Computed values

| Compound | Functional | Remark | Result |
|---|---|---|---|
| substitutional vanadium (V_W) in free-standing ML 2H-WS2 at 2% tensile biaxial strain | rev-vdW-DF2 | not checked against measurements | formation energy of the neutral defect, referenced to bcc V and bcc W -0.05 eV |
| Ni substituting for Pt in free-standing monolayer 1T-PtSe2 | rev-vdW-DF2 | not checked against measurements | formation energy when neutral (from fcc Ni and fcc Pt) 0.49 eV |